crystal, symmetry, case, method, film's refractive index n at 193 nm, film's extinction coefficient k at 193 nm
MoO6Pb3, C2/c, "gap: G0W0, wavelength: 193, period: 100, width: 30, height: 150", "r2SCAN with the gap of G0W0 from r2SCAN, with independent particles", 2.30, 1.32